DFT results

With r2SCAN meta-GGA, we obtain for Au1 Sc3 Zn2 in P4/mmm an ε$_{1}$ at 633 nm of -0.10 and an ε$_{2}$ at 633 nm of 14.

Calculations on B1 C2 Ti4 in Cmcm with r2SCAN meta-GGA yield an ε$_{1}$ at 633 nm of 5.6 and an ε$_{2}$ at 633 nm of 20.

With r2SCAN meta-GGA, we obtain for Ca2 N2 Sn3 Sr5 in Cmmm an ε$_{1}$ at 633 nm of 9.9 and an ε$_{2}$ at 633 nm of 10.

Calculations on LaNiPdGa in P-6m2 with r2SCAN meta-GGA yield an ε$_{1}$ at 633 nm of 0.43 and an ε$_{2}$ at 633 nm of 17.

Calculations on H1 Ni2 in P$\bar{3}$m1 with r2SCAN meta-GGA yield an ε$_{1}$ at 633 nm of -11 and an ε$_{2}$ at 633 nm of 20.

With r2SCAN meta-GGA, we obtain for Ni1 Si2 in Cmce an ε$_{1}$ at 633 nm of 6.7 and an ε$_{2}$ at 633 nm of 18.

Calculations on SrMg4Pd in Pmma with r2SCAN meta-GGA yield an ε$_{1}$ at 633 nm of -10 and an ε$_{2}$ at 633 nm of 12.

Calculations on Ba1 Ge1 Ni2 in R$\bar{3}$m with r2SCAN meta-GGA yield an ε$_{1}$ at 633 nm of -1.2 and an ε$_{2}$ at 633 nm of 13.

With r2SCAN meta-GGA, we obtain for Al1 Co2 Si2 in P$\bar{3}$m1 an ε$_{1}$ at 633 nm of 2.6 and an ε$_{2}$ at 633 nm of 12.

Calculations on Sn2SbAs in R3m with r2SCAN+rVV10 yield an ε$_{1}$ at 633 nm of -20 and an ε$_{2}$ at 633 nm of 37.

Calculations on La3MgAl8 in R3m with r2SCAN meta-GGA yield an ε$_{1}$ at 633 nm of -10 and an ε$_{2}$ at 633 nm of 32.

With r2SCAN meta-GGA, we obtain for Ga2 In1 La1 in P4/mmm an ε$_{1}$ at 633 nm of -21 and an ε$_{2}$ at 633 nm of 26.

Calculations on L21 ScNi$_{2}$Ga with r2SCAN meta-GGA yield an ε$_{1}$ at 633 nm of 0.01 and an ε$_{2}$ at 633 nm of 15.

With r2SCAN meta-GGA, we obtain for Sc2TiZn3 in P4/mmm an ε$_{1}$ at 633 nm of 2.3 and an ε$_{2}$ at 633 nm of 18.

With r2SCAN meta-GGA, we obtain for Ga4 Ni1 Pt3 Sr2 in P$\bar{4}$m2 an ε$_{1}$ at 633 nm of -11 and an ε$_{2}$ at 633 nm of 16.

With r2SCAN meta-GGA, we obtain for LaPd6Au6 in Immm an ε$_{1}$ at 633 nm of -4.3 and an ε$_{2}$ at 633 nm of 17.

Calculations on Co4 Ga1 Ti5 in P4/mmm with r2SCAN meta-GGA yield an ε$_{1}$ at 633 nm of 12 and an ε$_{2}$ at 633 nm of 20.

With r2SCAN meta-GGA, we obtain for Rh1 Zr1 in Pnma an ε$_{1}$ at 633 nm of 5.7 and an ε$_{2}$ at 633 nm of 20.

Calculations on Co4 Cu3 Mg1 O12 in Im$\bar{3}$ with r2SCAN+U yield an ε$_{1}$ at 633 nm of 12 and an ε$_{2}$ at 633 nm of 4.8.

Calculations on Al1 C1 Gd3 in Pm$\bar{3}$m with r2SCAN meta-GGA yield an ε$_{1}$ at 633 nm of 7.4 and an ε$_{2}$ at 633 nm of 18.

With r2SCAN meta-GGA, we obtain for Mo1 Sb4 Zr1 in Cm an ε$_{1}$ at 633 nm of 14 and an ε$_{2}$ at 633 nm of 24.

Calculations on Pt2 Rh1 Ru1 in P4mm with r2SCAN meta-GGA yield an ε$_{1}$ at 633 nm of -30 and an ε$_{2}$ at 633 nm of 30.

Calculations on Cu4 Mg1 in I4/m with r2SCAN meta-GGA yield an ε$_{1}$ at 633 nm of -13 and an ε$_{2}$ at 633 nm of 3.7.

Calculations on Cu1 Tc2 U1 in P4/mmm with r2SCAN meta-GGA yield an ε$_{1}$ at 633 nm of -3.5 and an ε$_{2}$ at 633 nm of 35.

Calculations on Ba2 Ga1 Mg3 Sn4 in P$\bar{4}$m2 with r2SCAN meta-GGA yield an ε$_{1}$ at 633 nm of 6.2 and an ε$_{2}$ at 633 nm of 20.

With r2SCAN meta-GGA, we obtain for LiEuGe2 in Pnma an ε$_{1}$ at 633 nm of 8.0 and an ε$_{2}$ at 633 nm of 10.

Calculations on Ag5 O6 Te1 in C2/m with r2SCAN meta-GGA yield an ε$_{1}$ at 633 nm of 4.1 and an ε$_{2}$ at 633 nm of 2.2.

With r2SCAN meta-GGA, we obtain for Hf2 Rh1 Ti1 in P4/mmm an ε$_{1}$ at 633 nm of -7.0 and an ε$_{2}$ at 633 nm of 18.

With r2SCAN meta-GGA, we obtain for Cu1 Mg2 Pd6 in P4$_{2}$/mnm an ε$_{1}$ at 633 nm of -6.2 and an ε$_{2}$ at 633 nm of 17.

Calculations on In1 Ni5 Zn4 in P4/mmm with r2SCAN meta-GGA yield an ε$_{1}$ at 633 nm of -5.7 and an ε$_{2}$ at 633 nm of 12.

With r2SCAN meta-GGA, we obtain for Hf2TiAuN in P4/mmm an ε$_{1}$ at 633 nm of 3.7 and an ε$_{2}$ at 633 nm of 20.

Calculations on CaMg5Rh2 in Immm with r2SCAN meta-GGA yield an ε$_{1}$ at 633 nm of -11 and an ε$_{2}$ at 633 nm of 12.